Crystal	Symmetry	Method	Electronic density of states near the Fermi level (within about 0.2 eV) [states/eV per atom]
Hf3Ni2Si4	C2/m	r2SCAN-L	0.337